| compound | symmetry | system | method | remark | result |
|---|---|---|---|---|---|
| S vacancy near the interface of amorphous HfO2 on single-layer MoS2 | - | 1.5 Å from interface 2 on the monolayer MoS2 side, 3-fold Mo-coordinated site | HSE06+D3(BJ) | one site in one model; this method missed its lab check | mass-weighted displacement ΔQ between the charge states (+1/0) 1.8 amu^½ Å |
| anatase (titania) | - | Ti vacancy, total magnetic moment 2 μB for q = 0 and 1 μB for q = -1, metastable configuration at q = 0 | HISS | one charge is never the lowest (negative U) | mass-weighted displacement ΔQ between the charge states (0/-1) 8.21 amu^½ Å; largest displacement of an atom between the charge states (0/-1) 1.43 Å |
| zinc-blende gallium(III) arsenide | F-43m | interstitial H atom paired with a substitutional N impurity at the As site, total magnetic moment 1 μB for q = 0 and 0 μB for q = -1, metastable configuration at q = -1 | HISS | - | mass-weighted displacement ΔQ between the charge states (0/-1) 3.20 amu^½ Å; largest displacement of an atom between the charge states (0/-1) 0.33 Å |
| diamond cubic elemental silicon | Fd-3m | Bi on a lattice site paired with Au on a lattice site, μ_tot(q = 0) = 0 μB, μ_tot(q = -1) = 1 μB | HISS | the spin is unsure | mass-weighted displacement ΔQ between the charge states (0/-1) 2.32 amu^½ Å; largest displacement of an atom between the charge states (0/-1) 0.09 Å |
| interstitial hydrogen near the interface between amorphous Al2O3 and monolayer MoS2 | - | 0.4 Å deep on the ML MoS2 side of interface 2, +1 charge state bonded to 1 O, -1 charge state bonded to 1 Al | HSE06+D3(BJ) | one site in one model; not converged with the cell's size; its depth differs with its charge; this method missed its lab check; includes rebonding | mass-weighted displacement ΔQ between the charge states (+1/-1) 13.2 amu^½ Å |
| zinc-blende Si0.5Ge0.5 | F-43m | Si vacancy paired with a substitutional Sb impurity at the Si site, chemically ordered alloy, total spin moment of 2 μ_B in the -1 charge state and 1 μ_B in the -2 charge state | HSE06 | the same atoms are lower as another defect; the spin is unsure; it has rearranged away from the named sites | mass-weighted displacement ΔQ between the charge states (-1/-2) 13.48 amu^½ Å; largest displacement of an atom between the charge states (-1/-2) 1.39 Å |
| α-quartz SiO2 | P3221 | B on Si's site next to interstitial Cu, net spin 0 μB at charge 0 and 1 μB at charge -1 | HSE06 | one charge is never the lowest (negative U) | mass-weighted displacement ΔQ between the charge states (0/-1) 5.17 amu^½ Å; largest displacement of an atom between the charge states (0/-1) 0.51 Å |
| hydrogen at an interstitial site near the interface of nitrided SiO2 with the polar basal faces of 4H-SiC | - | SiO2/C-face 4H-SiC(000-1) after nitridation, within the amorphous SiO2 layer 0.2 Å from interface 2, q = +1: bound to 1 N, q = -1: bound to 1 C | HSE06 | one site in one model; includes a wider rearrangement of the stack; its rebonding leaves an atom further out short of a bond; this method missed its lab check; includes rebonding | mass-weighted displacement ΔQ between the charge states (+1/-1) 10.8 amu^½ Å |
| H_i near the SiO2/Si0.75Ge0.25(110) interface, Si0.75Ge0.25 coherently strained to Si | - | 1.3 Å inside a-SiO2 from interface 1, coordinated by 1 O (q = +1) or 1 Si (q = -1) | HSE06 | one site in one model; its rebonding leaves an atom further out short of a bond; this method missed its lab check; includes rebonding | mass-weighted displacement ΔQ between the charge states (+1/-1) 7.3 amu^½ Å |
| wurtzite GaN | P63mc | Ca on Ga's site next to Cd on Ga's site, net spin 1 μB at charge -1 and 0 μB at charge -2, in a metastable form at charge -2 | HISS | the pair isn't bound at some charges | mass-weighted displacement ΔQ between the charge states (-1/-2) 2.13 amu^½ Å; largest displacement of an atom between the charge states (-1/-2) 0.16 Å |
| wurtzite zinc(II) oxide | P6_3mc | Zn vacancy paired with a substitutional Ag impurity at the Zn site, μ_tot(q = -2) = 1 μB, μ_tot(q = -3) = 0 μB | HSE06 | the pair isn't bound at some charges | mass-weighted displacement ΔQ between the charge states (-2/-3) 5.29 amu^½ Å; largest displacement of an atom between the charge states (-2/-3) 0.54 Å |
| 4H-SiC | P63mc | S on C's site next to interstitial C, on the quasi-cubic site of C, net spin 1 μB at charge +3 and 0 μB at charge +2, in a metastable form at charge +2 | DD-r2SCAN | the pair isn't bound at some charges | mass-weighted displacement ΔQ between the charge states (+3/+2) 2.14 amu^½ Å; largest displacement of an atom between the charge states (+3/+2) 0.47 Å |
| rock-salt magnesia | - | substitutional Zr impurity at the Mg site, μ_tot(q = +2) = 0 μB, μ_tot(q = +1) = 1 μB | DD-r2SCAN | - | mass-weighted displacement ΔQ between the charge states (+2/+1) 1.13 amu^½ Å; largest displacement of an atom between the charge states (+2/+1) 0.11 Å |
| alpha-aluminium oxide | - | O vacancy paired with a substitutional C impurity at the O site, μ_tot(q = 0) = 0 μB, μ_tot(q = -1) = 1 μB | HSE06 | - | mass-weighted displacement ΔQ between the charge states (0/-1) 2.02 amu^½ Å; largest displacement of an atom between the charge states (0/-1) 0.21 Å |
| cubic Y2O3 | Ia-3 | Bi on Y's site, on the Y site with 6 O neighbours at a mean 2.28 Å, net spin 0 μB at charge 0 and 1 μB at charge -1 | HISS | one charge is never the lowest (negative U) | mass-weighted displacement ΔQ between the charge states (0/-1) 4.79 amu^½ Å; largest displacement of an atom between the charge states (0/-1) 0.30 Å |
| zinc-blende ZnSe | - | substitutional As impurity at the Se site, μ_tot(q = 0) = 1 μB, μ_tot(q = -1) = 0 μB | HISS | - | mass-weighted displacement ΔQ between the charge states (0/-1) 3.09 amu^½ Å; largest displacement of an atom between the charge states (0/-1) 0.23 Å |